Simulation summary

| formula | case | theory | remark | gallium 2p core-level binding energy minus its mean value in the film without defects [eV] |
|---|---|---|---|---|
| amorphous indium gallium oxide with an atomic In:Ga ratio of 1:5 | Ga atom (neighbours O at 1.89, 1.94, 1.97 and 2.04 Å; H at 1.58 Å; nearest metal Ga at 2.96 Å; 1.58 Å from the defect) at interstitial H (charge -1; as H on metal; nearest metals Ga at 1.6 Å, Ga at 1.9 Å, Ga at 2.6 Å, Ga at 2.9 Å and Ga at 3.0 Å) | LAK ΔSCF on r2SCAN geometries | not checked against measurements; a learned potential made the glass; usually not the lowest form at this charge; without the cell's charged background, about 0.2 eV higher per unit of positive charge | 0.03 |